DFT results

[PBEsol] MgZn (Amm2) (remark: doubtful: the cell and its end members may not have kept one structure): ΔE_mix vs. P63/mmc Zn and P63/mmc Mg = -42.35 meV per atom